Simulation summary

| formula | symmetry | method | states at Fermi level [per eV per atom] | unenhanced Sommerfeld coefficient [mJ/(mol K²)] |
|---|---|---|---|---|
| Ag1 Sr5 | P4/mmm | DFT-r2SCAN | 0.35 | 5.04 |